DFT results

Q: What does LAK give for SrBaSb (I4/mmm, no. 139) (remark: doubtful: it includes the strain energy of another functional's geometry)?
A: The E_form is -0.88 eV per atom.

Q: What does DFT-r2SCAN give for VAg2 (Immm, no. 71) (remark: not the ground state; doubtful)?
A: The E_form is 0.45 eV per atom.

Q: What does DFT (LDA) give for Au2CdSiS4 (I-42m) (remark: doubtful: it includes the strain energy of another functional's geometry)?
A: The E_form is -0.37 eV per atom.

Q: What does BLYP give for LaMnSi (P4/nmm, no. 129) (remark: doubtful: it includes the strain energy of another functional's geometry)?
A: The E_form is -0.36 eV per atom.

Q: What does DFT-PBEsol give for GaAl6N4As3 (R3m)?
A: The E_form is -0.52 eV per atom.

Task: estimate the rVV10 result for PtMoSe4 (C2/m, no. 12).
Answer: E_form -0.24 eV per atom

Q: What does DFT-PBEsol give for AuAg4CuSn4 (Pm, no. 6)?
A: The E_form is 0.03 eV per atom.

Q: What does mBEEF give for CoFe (Pmma, no. 51) (remark: not the ground state; doubtful: it includes the strain energy of another functional's geometry)?
A: The E_form is 0.20 eV per atom.

Q: What does DFT-HSE06 give for YLi2Sn2 (P4/nmm, no. 129)?
A: The E_form is -0.50 eV per atom.

Task: estimate the BEEF-vdW result for WTi2S6 (P-6m2, no. 187).
Answer: E_form -1.07 eV per atom

Q: What does DFT-r2SCAN give for Al5P2AsSb2 (I-4m2)?
A: The E_form is -0.47 eV per atom.

Task: estimate the LAK result for SbGaO3 (Pnma, no. 62) (remark: doubtful: it includes the strain energy of another functional's geometry).
Answer: E_form -1.60 eV per atom